Computed values

S4 Sn1 Te1 (space group P1̄), (100) biaxial strain, ε = +1% by evGW@r²SCAN → calculated lowest direct bandgap 1.769 eV
Hf1 O4 Si1 (space group Cmmm) by GW (G0W0 from HSE06) → calculated lowest direct bandgap 4.372 eV
ordered Sc₀.₆In₀.₂Al₀.₂N (space group R3m), (101̄0) biaxial strain, ε = -0.75% by LAK → calculated lowest direct bandgap 2.247 eV
Cd4 Mg3 S6 Se1 (space group R3m) by HSE06 → calculated lowest direct bandgap 2.155 eV